Calculated properties

| Crystal | Space group | Case | Theory | Ionization energy [eV] | observed |
|---|---|---|---|---|---|
| LaSi2TaO8 | I-4m2 | (100) surface, 3.4 Å film | HSE06@PBE | 7.94 | - |
| orthorhombic AgAlO2 | - | (010) slab, film thickness 6.9 Å | HSE06@PBE | 7.10 | - |
| α-cristobalite SiO2 | #92 | (001) slab, film thickness 10.7 Å | LDA | 8.39 | SiO2 (amorphous): ionisation energy = 9.4 eV |
| MgZn2S3 | - | (010) surface slab, film thickness ~12 Å, {110}-oriented with respect to the parent cubic axes, Se in place of the outermost S | PBE0@PBE | 6.71 | - |
| SnGeSb2Te5 | #8 | (010) slab, film thickness 12.2 Å | PBEsol | 4.53 | - |
| WS2 | - | atomically thin sheet | HSE06 | 6.12 | - |
| In2GaAsSb2 | #44 | (010) slab, film thickness 19.9 Å | HSE06+D3(BJ) | 4.91 | - |
| zircon-type LuPO4 | - | (110) slab, film thickness 4.8 Å | PBEsol | 7.54 | - |